Calculated properties

MnS$_2$, 2D slab, 2L, parallel, top-layer S over bottom-layer Mn / DFT-LDA / total magnetic moment per atom: 0.89 μB per atom
CoCl2, sheet, two layers, turned 180°, Cl over a deeper Cl / rev-vdW-DF2 / total magnetic moment per atom: 1.00 μB per atom
NiCoFeMn (Pmmn, orthorhombic), m/n superlattice, m = 1, n = 1 / WC / total magnetic moment per atom: 1.85 μB per atom [observed: NiCoFeMn (fcc, Fm-3m): saturation moment per atom 0.19 μB (as-cast, not at 0 K)]
Al$_2$Co$_4$TiTa (P4/mmm, tetragonal), m/n superlattice, m = 1, n = 1 / r2SCAN meta-GGA (remark: doubtful) / total magnetic moment per atom: 0.43 μB per atom
ordered MnAlSi$_{0.5}$Ge$_{0.5}$ (P4mm, tetragonal), m/n superlattice, m = 1, n = 1 / DFT (PBEsol) / total magnetic moment per atom: 0.56 μB per atom
L12 Ni3Pt (Pm-3m) / revPBE / total magnetic moment per atom: 0.60 μB per atom [observed: saturation moment per atom 0.38 μB (Cu3Au type (L1_2), ordered, annealed, ordered; extrapolated to 0 K)]
L12 GaNi$_3$ / DFT-LDA / total magnetic moment per atom: 0.17 μB per atom [observed: GaNi3 (Pm-3m): saturation moment per atom 0.029 μB (doped with 0.1 at.% Fe; printed per Fe atom, magnetization)]
double perovskite Ba2MnWO6 (Fm-3m) / RPBE / total magnetic moment per atom: 0.50 μB per atom